Computed values

According to r²SCAN, Cl-decorated O vacancy near the interface of amorphous SiO<sub>2</sub> on amorphous InGaZnO<sub>4</sub> (1.2 Å into the amorphous InGaZnO4 from interface 2) (remark: one site in one model; one charge is only metastable; the glass itself may hold the carrier; the same calculation in HSE06 missed its lab check) has an E(+1/0) − E<sub>V</sub>, with E<sub>V</sub> of amorphous InGaZnO<sub>4</sub> of 2.32 eV, an E(+1/-1) − E<sub>V</sub>, with E<sub>V</sub> of amorphous InGaZnO<sub>4</sub> of 2.30 eV and an E(0/-1) − E<sub>V</sub>, with E<sub>V</sub> of amorphous InGaZnO<sub>4</sub> of 2.29 eV.